Computed values

A Si atom (bonded to 3 Si at 2.35 to 2.63 Å and 1 Ge at 2.40 Å; 2.1 Å from the defect's centre; 2.1 Å into the Si0.5Ge0.5 from the interface) at a Ge vacancy (charge -2; 3.5 Å into the Si0.5Ge0.5 from the interface) in a stack of pseudomorphic Si0.5Ge0.5 on Si(001) was studied in DFT-HSE06 (remark: one small model of the interface), where its intrinsic-atomic-orbital (IAO) charge of Si (ground state) equals -0.04 e. Within DFT-HSE06, a Si atom (bonded to 4 N at 1.72 to 1.94 Å; 0.0 Å from the defect's centre; 0.6 Å into the amorphous Si3N4 from the interface at the N face (000-1) of GaN) at a Si dangling bond (backed by three N) (charge +1; 0.6 Å into the amorphous Si3N4 from the interface at the N face (000-1) of GaN) in a stack of Si3N4 on the polar faces of GaN (remark: one small model of the interface) is found to have an intrinsic-atomic-orbital (IAO) charge of Si (ground state) of 1.46 e. Within DFT-HSE06, a Si atom (bonded to 1 H at 1.59 Å and 3 Si at 2.33 to 2.34 Å; bonded to the added H; 7.4 Å into the Si from the interface) at interstitial H (charge +1; 9.0 Å into the Si from the interface) in a stack of SiO2/Si(111) stack (remark: one small model of the interface) is found to have an intrinsic-atomic-orbital (IAO) charge of Si (ground state) of 0.22 e. Within DFT-HSE06, a Si atom (bonded to 2 Si at 2.30 to 2.31 Å and 1 Ge at 2.38 Å; 0.0 Å from the defect's centre; 0.9 Å into the Si0.75Ge0.25 from the interface) at a Si dangling bond (backed by two Si and one Ge, a centre of the Pb family) (charge 0; spin moment 1 μB; 0.9 Å into the Si0.75Ge0.25 from the interface) in a stack of SiO2/Si0.75Ge0.25(001) stack with the Si0.75Ge0.25 coherently strained to silicon (remark: one small model of the interface; the alloy is an ordered stand-in) is found to have an intrinsic-atomic-orbital (IAO) charge of Si (ground state) of -0.05 e. A Si atom (bonded to 2 O at 1.59 to 1.60 Å and 2 N at 1.65 to 1.83 Å; 2.8 Å from the defect's centre; 3.9 Å into the amorphous Si2N2O from the interface) at an O vacancy (charge +2; 2.8 Å into the amorphous Si2N2O from the interface) in a stack of Si2N2O/Si(001) stack was studied in DFT-HSE06 (remark: one small model of the interface), where its intrinsic-atomic-orbital (IAO) charge of Si (ground state) equals 1.67 e. Within DFT-HSE06, a Si atom (bonded to 1 H at 1.67 Å and 4 Si at 2.35 to 2.53 Å; bonded to the added H; 8.4 Å into the Si from the interface) at interstitial H (charge -1; 7.4 Å into the Si from the interface) in a stack of Al2O3/Si(001) stack (remark: one small model of the interface) is found to have an intrinsic-atomic-orbital (IAO) charge of Si (ground state) of 0.08 e. A Si atom (bonded to 1 H at 1.83 Å and 4 C at 1.89 to 1.94 Å; bonded to the added H; 3.8 Å into the 4H-SiC from the interface) at interstitial H (charge -1; 3.7 Å into the 4H-SiC from the interface) in a stack of nitrided SiO2 on the (11-20) face of 4H-SiC was studied in DFT-HSE06 (remark: one small model of the interface), where its intrinsic-atomic-orbital (IAO) charge of Si (ground state) equals 1.06 e. Within DFT-HSE06, a Si atom (bonded to 4 O at 1.58 to 1.69 Å; 2.7 Å from the defect's centre; 1.0 Å into the amorphous SiO2 from the interface) at an O vacancy with added H (charge +1; 0.4 Å into the orthorhombic Hf0.5Zr0.5O2 from the interface) in a stack of orthorhombic Hf0.5Zr0.5O2(100)/amorphous SiO2 stack (remark: one small model of the interface; the alloy is an ordered stand-in; includes a wider rearrangement of the stack) is found to have an intrinsic-atomic-orbital (IAO) charge of Si (ground state) of 1.77 e. Within DFT-HSE06, a Si atom (bonded to 1 H at 1.48 Å, 2 Si at 2.32 to 2.33 Å and 1 Ge at 2.38 Å; bonded to the added H; 1.6 Å into the Si0.75Ge0.25 from the Si0.75Ge0.25/SiO2 interface at the channel's upper face) at a Si vacancy with added 2 H (charge 0; 2.5 Å into the Si0.75Ge0.25 from the Si0.75Ge0.25/SiO2 interface at the channel's upper face) in a stack of HfO2/SiO2 on Si0.75Ge0.25(001) strained to Si (remark: one small model of the interface; the alloy is an ordered stand-in) is found to have an intrinsic-atomic-orbital (IAO) charge of Si (ground state) of 0.04 e.